When ordered Sn0.5Ge0.2Si0.3 [Imm2, No. 44] (-2.4% biaxial (100) strain at constant perpendicular cell length) is calculated with OFR2, the DOS near EF (about ±0.2 eV) is 0.096 states/eV per atom.
When Cu1 Pt2 Si1 [P4/mmm, No. 123] (fixed Rh2CuSi cell) is calculated with DFT (r2SCAN), the ⟨dNN⟩ is 2.510 Å and the average of the 13 shortest interatomic distances from the Pt site is 2.667 Å.
When Al3 Rh1 Ru4 Ti2 [P4mm, No. 99] is calculated with MVS, the DOS near EF (about ±0.2 eV) is 0.450 states/eV per atom.
When Hf1 O8 Si2 Sn1 [C2/m, No. 12] (fixed SnGeSi2O8 cell) is calculated with DFT (LDA), the computed Eg is 3.8 eV.
When W3Ge5As [C2] is calculated with optPBE-vdW, the computed Eg is 0.0 eV.
When Sr3CaHg2Ge2 [P-4m2] is calculated with MACE-MPA-0 (machine-learned potential), the volume per atom is 29 Å³ per atom.
We ran PET-OMAD-S (machine-learned potential) on Al1 Ga5 N6 [P3m1, No. 156] and found that its enthalpy of formation is -0.7 eV/atom.
When KNa2Au3SbP [R3m] (+0.8% biaxial strain in the (0001) plane) is calculated with DFT (r2SCAN) (remark: without LO-TO splitting), the top zone-centre optical mode is 330 cm-1.
When La1 N1 [I-43m, No. 217] is calculated with hybrid DFT (HSE06), the computed Eg is 1.4 eV.
When Ag1 Al1 Ba1 Mg2 [I4mm, No. 107] is calculated with DFT (r2SCAN), the enthalpy of formation is -0.2 eV/atom.
When Co2 Hf1 Zn1 Zr1 [Imm2, No. 44] (+2.25% strain applied along the [010] axis) is calculated with DFT (r2SCAN), the longest Hf bond length in the first coordination shell is 3.376 Å and the average strain perpendicular to the loading direction is -0.662 %.
We ran hybrid DFT (HSE06) on ordered Cd0.25Hg0.75Te [I-42m, No. 121] (at p = 3 GPa) and found that its volume per atom is 33 Å³ per atom.
We ran DFT (PBEsol) on TiRhAs [P-62m] and found that its C33 is 273.2 GPa, its C44 is 86.78 GPa, its Poisson's ratio (Hill) is 0.322, its vL (polycrystal) is 5.994 km/s, its vt (polycrystal) is 3.074 km/s and its θD^el is 418.2 K.
When ordered Ga0.5Al0.5As [P3m1, No. 156] (biaxial ε∥ = +0.5%, (0001) plane) is calculated with DFT (r2SCAN) (remark: doubtful: two programs disagree under PBEsol), the κL along the c axis at 300 K is 36.14 W m⁻¹ K⁻¹. When unstrained Ga0.5Al0.5As (alloy, F-43m) is measured, the thermal conductivity is 11 W/(m K) (alloy).
We ran DFT (LDA) on Heusler TiRu2Sn [Fm-3m, No. 225] and found that its volume per atom is 15 Å³ per atom.
We ran DFT (PBEsol) on Ge1 Ir1 La1 [P6_3/mmc, No. 194] and found that its volume per atom is 22 Å³ per atom.
When Ni3 O6 Pt1 [R3, No. 146] is calculated with DFT (r2SCAN), the magnetic moment is 0.0 μB/atom.
When C1 Ge1 Sc2 Ti1 [P4/mmm, No. 123] is calculated with hybrid DFT (HSE06), the incompressibility is 129 GPa.
We ran hybrid DFT (HSE06) on Ba1 O18 Sr5 Zr6 [P-6m2, No. 187] and found that its Γ-point frequency of the computational cell's topmost phonon branch is 880.6 cm-1.
When Mg1 Pb1 Sn1 Te4 Zn1 [P2/m, No. 10] is calculated with DFT (PBEsol), the incompressibility is 50 GPa.
We ran DFT (PBEsol) on Al2 Ir3 Ta1 [P4/mmm, No. 123] and found that its volume per atom is 14 Å³ per atom.
We ran DFT (PBEsol) on Hg3 S2 Se1 [C2/c, No. 15] (fixed Pb3S2Se cell) (remark: without LO-TO splitting) and found that its top zone-centre optical mode is 309 cm-1.
We ran hybrid DFT (HSE06) on As1 Bi2 Sb5 Ti4 [Amm2, No. 38] (biaxial ε∥ = -2.4%, (010) plane) and found that its DOS near EF (about ±0.4 eV) is 0.268 states/eV per atom, its E(ε) − E(0) is 16.22 meV/atom and its mean in-plane stress (negative in compression) is -5.325 GPa.
We ran PET-OMat-S (machine-learned potential) on Ba1 Cu2 Mg2 [I4/mmm, No. 139] (+1.5% uniaxial deformation along [001], cell otherwise fixed) (remark: without LO-TO splitting) and found that its top zone-centre optical mode is 226 cm-1.
When C2 Cu1 Y1 [Amm2, No. 38] is calculated with DFT (PBEsol), the λ is 0.661 and the electron mean free path at 300 K is 6.248 nm.
When Ge1 Pd6 Si2 [P-6, No. 174] is calculated with DFT (PBEsol), the enthalpy of formation is -0.7 eV/atom.
We ran DFT (r2SCAN) on Al1 B2 N3 [P3m1, No. 156] (-0.5% strain applied along the [11-20] axis) and found that its unit-cell parameter a is 2.752 Å, its c-axis length is 6.766 Å, its volumetric mass density is 3.403 g/cm3, its ⟨dNN⟩ is 1.591 Å, its shortest bond length from N to its first coordination sphere is 1.522 Å and its average strain perpendicular to the loading direction is 0.094 %.
When W2TiSiC4 [P3m1] (+2% biaxial strain in the (0001) plane) is calculated with hybrid DFT (HSE06), the volume per atom is 12 Å³ per atom.
We ran PBEsol+DMFT on LaCuO3 [R-3c] (-1.2% uniaxial strain along [0001]) and found that its largest paramagnetic-state d-shell local moment at long times is 0.112 Bohr magnetons, its largest unscreened (instantaneous) d-shell local moment is 0.940 Bohr magnetons and its mass enhancement factor is 1.312.
We ran DFT (PBEsol) on LaAl3 [R-3m] and found that its volume per atom is 22 Å³ per atom.
We ran DFT (r2SCAN) on CdSnAsSb [R3m] and found that its volume per atom is 32 Å³ per atom.
We ran r2SCAN+D3(BJ) on Ge3 S6 Se2 Si1 [P1, No. 1] and found that its volumetric mass density is 3.123 g/cm3, its ⟨dNN⟩ is 2.214 Å, its unit-cell parameter a is 6.059 Å, its b is 6.167 Å, its c-axis length is 8.608 Å and its mean separation ⟨d⟩ between silicon and its 4 closest neighbors is 2.176 Å.